{"compound": "Ti₅Zn₂Sn", "space_group": "I4/mmm", "method": "DFT-r2SCAN", "absorption cross section per particle volume (C_abs/V) for a small sphere immersed in water, 400 to 700 nm [μm²/μm³]": 16, "absorption cross section per particle volume (C_abs/V) for a small sphere immersed in water, 700 to 1350 nm [μm²/μm³]": 5.4}
{"compound": "La₂MgRh₃Si₄", "space_group": "P4̄m2", "method": "DFT-r2SCAN", "absorption cross section per particle volume (C_abs/V) for a small sphere immersed in water, 400 to 700 nm [μm²/μm³]": 22, "absorption cross section per particle volume (C_abs/V) for a small sphere immersed in water, 700 to 1350 nm [μm²/μm³]": 6.7}
{"compound": "HfRhPt₂", "space_group": "P4/mmm", "method": "DFT-r2SCAN", "absorption cross section per particle volume (C_abs/V) for a small sphere immersed in water, 400 to 700 nm [μm²/μm³]": 7.4, "absorption cross section per particle volume (C_abs/V) for a small sphere immersed in water, 700 to 1350 nm [μm²/μm³]": 4.4}
{"compound": "Ca5AuZn2", "space_group": "I4/mcm", "method": "DFT-r2SCAN", "absorption cross section per particle volume (C_abs/V) for a small sphere immersed in water, 400 to 700 nm [μm²/μm³]": 49, "absorption cross section per particle volume (C_abs/V) for a small sphere immersed in water, 700 to 1350 nm [μm²/μm³]": 5.1}